{"formula": "Ga₂Ni₄YLa", "sg": "P6̄m2, hexagonal", "xc": "TPSS", "density of states within about 0.2 eV of the Fermi level [states/eV per atom]": 0.662}
{"formula": "BiSb₃Te₆", "sg": "C2/c, monoclinic", "xc": "r²SCAN", "density of states within about 0.4 eV of the Fermi level [states/eV per atom]": 0.561}
{"formula": "Mo₂TaSi₃C₆", "sg": "P3m1, trigonal", "xc": "GGA-PBEsol", "volume [Å³ per atom]": 11.7}
{"formula": "CaTeO₄", "sg": "I4₁/a, tetragonal", "xc": "GGA-PBEsol", "elastic constant C33 [GPa]": 128.6, "elastic constant C44 [GPa]": 24.56, "Poisson's ratio (Hill average)": 0.335, "longitudinal speed of sound in a polycrystal [km/s]": 5.066, "transverse speed of sound in a polycrystal [km/s]": 2.524, "elastic Debye temperature [K]": 358.6}
{"formula": "Cd₆ZnBa", "sg": "P4/mmm, tetragonal", "xc": "PET-MAD-S 1.6 (machine-learned potential)", "remark": "without LO-TO splitting", "top optical phonon [cm⁻¹]": 149}
{"formula": "TlBa₂PCl₂", "sg": "P6̄m2, hexagonal", "case": "uniaxially strained by -0.75% along [11̄00]", "xc": "r²SCAN", "mean transverse strain [%]": 0.243}
{"formula": "Cu₂Ag₂Pt₃", "sg": "C2/m, monoclinic", "xc": "EAM (force field)", "shear modulus (Hill average) [GPa]": 54.43, "Young's modulus (Hill average) [GPa]": 147.6, "Poisson's ratio (Hill average)": 0.356, "longitudinal speed of sound in a polycrystal [km/s]": 3.996, "transverse speed of sound in a polycrystal [km/s]": 1.890, "elastic Debye temperature [K]": 260.0}
{"formula": "Co2AuCuN", "sg": "P4/mmm", "xc": "WC", "remark": "not the ground state", "net moment [μB per atom]": 0.00}
{"formula": "PdCaPO₆", "sg": "P312, trigonal", "xc": "GGA-PBEsol", "volume [Å³ per atom]": 11.3}
{"formula": "LiNCO", "sg": "Cmcm, orthorhombic", "xc": "RPA@r²SCAN", "energy of formation [eV per atom]": -1.03}
{"formula": "Y2Zn17", "sg": "R-3m", "case": "-1.2% biaxial strain in the (0001) plane", "xc": "BEEF-vdW", "density of states within about 0.4 eV of the Fermi level [states/eV per atom]": 0.258, "energy relative to the unstrained cell [meV/atom]": 3.016, "mean in-plane stress, positive in tension [GPa]": -2.213}
{"formula": "VNa₂RbO₄", "sg": "I4̄2m, tetragonal", "case": "using the KNa₂VO₄ cell parameters", "xc": "SCAN+rVV10", "remark": "doubtful", "hole mass (harmonic mean over directions) [m_e]": 3.201}
{"formula": "Ni₅Co", "sg": "Amm2, orthorhombic", "xc": "GGA-PBEsol", "density of states within about 0.2 eV of the Fermi level [states/eV per atom]": 1.539, "spin polarisation near the Fermi level [%]": -79.41, "largest spin moment on one atom [μB]": 1.786}
{"formula": "AuCu2GaS4", "sg": "C2", "xc": "HSE", "remark": "doubtful: it includes the strain energy of another functional's geometry", "energy relative to the I-42m order [meV/atom]": -2.160}
{"formula": "AuAgCa₂As₂", "sg": "Pmmn, orthorhombic", "xc": "r²SCAN", "energy relative to the P-6m2 order [meV/atom]": 2.597}
{"formula": "AlPd₂Pt", "sg": "P4/mmm, tetragonal", "xc": "r²SCAN", "density [g/cm³]": 12.37, "mean distance to the nearest neighbour [Å]": 2.729, "lattice constant a [Å]": 3.860, "lattice constant c [Å]": 3.919, "mean distance from the Al site to its 12 nearest neighbours [Å]": 2.743}
{"formula": "PtCoFe₁₀", "sg": "P1̄, triclinic", "xc": "MS-B86bl", "net moment [μB per atom]": 2.41}
{"formula": "Mg₂Ba", "sg": "C2/c, monoclinic", "xc": "GGA-PBEsol", "mean distance from the Mg site to its 4 nearest neighbours [Å]": 3.114}
{"formula": "calcite-type MnCO₃", "case": "uniaxially strained by +1% along [0001]", "xc": "mBJ", "net moment [μB per atom]": 0.00}
{"formula": "Al₃CuCo₄", "sg": "R3̄m, rhombohedral", "case": "using the Rh₄CuAl₃ cell parameters", "xc": "r²SCAN", "calculated band gap [eV]": 0.00}
{"formula": "In₂AlPdRh₂Zr₃", "sg": "Amm2, orthorhombic", "case": "(001) plane strained biaxially by +1%", "xc": "r²SCAN", "longest distance from Al to its first shell of neighbours [Å]": 3.134, "strain normal to the (001) plane [%]": -0.901}
{"formula": "Cd₃Ni₂Zr", "sg": "P6/mmm, hexagonal", "case": "using the ZrNi₂Zn₃ cell parameters", "xc": "DFT-LDA", "net moment [μB per atom]": 0.00}
{"formula": "Na₂CsAs", "sg": "R3̄m, rhombohedral", "xc": "r²SCAN", "elastic constant C13 [GPa]": 0.95, "elastic constant C33 [GPa]": 17.05, "elastic constant C44 [GPa]": 4.70, "Poisson's ratio (Hill average)": 0.213, "longitudinal speed of sound in a polycrystal [km/s]": 2.914, "transverse speed of sound in a polycrystal [km/s]": 1.760}
{"formula": "ordered Sn₀.₅Ge₀.₅O₂", "sg": "I4̄, tetragonal", "xc": "GGA-PBEsol", "volume [Å³ per atom]": 18.7}